Calculated properties

Ru2PtGa4 [I4/mmm]
functional: r²SCAN
Ru 4d orbital occupancy per atom: 7.6
occupied Ru 4d band center relative to the Fermi level: -2.63 eV
Pt 5d orbital occupancy per atom: 8.9
occupied Pt 5d band center relative to the Fermi level: -4.64 eV
Ga 4s orbital occupancy per atom: 1.0
occupied Ga 4s band center relative to the Fermi level: -7.85 eV

Bi$_{3}$CuO$_{6}$ [P2/m]
functional: r²SCAN
Bi 6s orbital occupancy per atom: 1.8
mean energy of the filled bismuth 6s states measured from the valence band edge: -8.42 eV
Bi 6p orbital occupancy per atom: 1.3
mean energy of the filled bismuth 6p states measured from the valence band edge: -3.81 eV
Cu 3d orbital occupancy per atom: 9.0
mean energy of the filled copper 3d states measured from the valence band edge: -3.37 eV

Y7Mg2Co2 [Imm2]
functional: r²SCAN
Y 4d orbital occupancy per atom: 2.2
occupied Y 4d band center relative to the Fermi level: -1.31 eV
Co 3d orbital occupancy per atom: 7.9
occupied Co 3d band center relative to the Fermi level: -1.91 eV

LaPtGe [Imm2]
functional: r²SCAN
Ge 4s orbital occupancy per atom: 1.4
occupied Ge 4s band center relative to the Fermi level: -8.82 eV
Ge 4p orbital occupancy per atom: 2.8
occupied Ge 4p band center relative to the Fermi level: -3.07 eV

VCoIr$_{2}$ [P4/mmm]
functional: r²SCAN
V 3d orbital occupancy per atom: 3.9
occupied V 3d band center relative to the Fermi level: -2.78 eV
Co 3d orbital occupancy per atom: 7.7
occupied Co 3d band center relative to the Fermi level: -2.31 eV
Ir 5d orbital occupancy per atom: 7.9
occupied Ir 5d band center relative to the Fermi level: -3.76 eV

C$_{9}$H$_{8}$N$_{2}$ [Pc]
functional: r2SCAN+rVV10
C 2p orbital occupancy per atom: 2.8
mean energy of the filled carbon 2p states measured from the valence band edge: -5.06 eV
H 1s orbital occupancy per atom: 0.7
mean energy of the filled hydrogen 1s states measured from the valence band edge: -6.57 eV
N 2p orbital occupancy per atom: 3.6
mean energy of the filled nitrogen 2p states measured from the valence band edge: -5.03 eV

BaGa$_{2}$Ge$_{2}$O$_{8}$ [P2$_{1}$/c]
functional: r²SCAN
Ge 4s orbital occupancy per atom: 0.5
mean energy of the filled germanium 4s states measured from the valence band edge: -6.51 eV
Ge 4p orbital occupancy per atom: 1.0
mean energy of the filled germanium 4p states measured from the valence band edge: -3.32 eV
O 2p orbital occupancy per atom: 5.0
mean energy of the filled oxygen 2p states measured from the valence band edge: -1.74 eV

RbPd$_{2}$Te$_{3}$ [R-3m]
functional: r2SCAN+rVV10
Te 5p orbital occupancy per atom: 4.4
mean energy of the filled tellurium 5p states measured from the valence band edge: -2.66 eV

EuHfGe2O7 [C2]
functional: r²SCAN
Ge 4s orbital occupancy per atom: 0.5
occupied Ge 4s band center relative to the Fermi level: -11.52 eV
Ge 4p orbital occupancy per atom: 0.9
occupied Ge 4p band center relative to the Fermi level: -8.41 eV
O 2p orbital occupancy per atom: 4.8
occupied O 2p band center relative to the Fermi level: -6.60 eV

C$_{24}$H$_{30}$Cd$_{2}$N$_{2}$O$_{10}$ [P-1]
functional: r2SCAN+rVV10
N 2p orbital occupancy per atom: 3.9
mean energy of the filled nitrogen 2p states measured from the valence band edge: -4.82 eV
H 1s orbital occupancy per atom: 0.6
mean energy of the filled hydrogen 1s states measured from the valence band edge: -5.38 eV
Cd 4d orbital occupancy per atom: 10
mean energy of the filled cadmium 4d states measured from the valence band edge: -6.52 eV

ZnNi2Se3 [P-3m1]
functional: r²SCAN
Zn 3d orbital occupancy per atom: 10
occupied Zn 3d band center relative to the Fermi level: -7.36 eV
Ni 3d orbital occupancy per atom: 8.7
occupied Ni 3d band center relative to the Fermi level: -2.43 eV
Se 4p orbital occupancy per atom: 4.5
occupied Se 4p band center relative to the Fermi level: -3.95 eV

BaSn$_{6}$Bi$_{2}$ [C2/m]
functional: r2SCAN+rVV10
Bi 6s orbital occupancy per atom: 1.8
occupied Bi 6s band center relative to the Fermi level: -10.87 eV
Bi 6p orbital occupancy per atom: 3.3
occupied Bi 6p band center relative to the Fermi level: -2.49 eV

ScTi$_{2}$Co$_{2}$ [I4/mmm]
functional: r²SCAN
Sc 3d orbital occupancy per atom: 1.7
occupied Sc 3d band center relative to the Fermi level: -1.71 eV
Ti 3d orbital occupancy per atom: 3.0
occupied Ti 3d band center relative to the Fermi level: -1.64 eV
Co 3d orbital occupancy per atom: 7.9
occupied Co 3d band center relative to the Fermi level: -1.94 eV

Sr$_{2}$Ca$_{3}$Au$_{2}$ [C2/m]
functional: r²SCAN
Au 5d orbital occupancy per atom: 9.9
occupied Au 5d band center relative to the Fermi level: -4.80 eV

Ba$_{2}$PmBiO$_{6}$ [C2/m]
functional: r²SCAN
Ba 5p orbital occupancy per atom: 5.9
mean energy of the filled barium 5p states measured from the valence band edge: -10.52 eV
Pm 5d orbital occupancy per atom: 1.4
mean energy of the filled promethium 5d states measured from the valence band edge: -1.99 eV
Bi 6s orbital occupancy per atom: 1.0
mean energy of the filled bismuth 6s states measured from the valence band edge: -7.97 eV

Ca$_{2}$YPt [P4mm]
functional: r²SCAN
Y 4d orbital occupancy per atom: 2.2
occupied Y 4d band center relative to the Fermi level: -2.12 eV
Pt 5d orbital occupancy per atom: 9.2
occupied Pt 5d band center relative to the Fermi level: -3.41 eV